DFT results

HfZrO4 in Pc, W on Hf's site next to Y on Hf's site, polar orthorhombic phase, Hf and Zr in alternate (001) planes, charge +1, atom: Y with 7 O at 2.15 to 2.40 Å, part of the defect / PBEsol ΔSCF on r2SCAN geometries (remark: such values missed their lab check, which had only other elements) / Y 3d core-level shift with respect to Y_Hf in the -1 charge state: 0.41 eV